Crystal  Case  Theory  Remark  ΔBE(Hf 4f7/2) vs. the substrate peak [eV]
bare (001) surface of monoclinic HfO2  surface Hf atom (bonded to 4 O, and to Cl of the adsorbate; 0.9 Å below the adsorbate-free surface's top heavy atom) beside intact adsorbed SiMe3Cl, adsorption density 0.95 nm⁻²  PBEsol ΔSCF on r2SCAN+rVV10 geometries  its lab check passed, but had no case like this; the surface is metastable, as it has a lower form; at best metastable, as a reacted form is lower; a bond of the surface opens; less sure for a transition metal in a compound  0.26